First-principles data

- BaNbO2N (Ima2): HSE volume 13.8 Å³/atom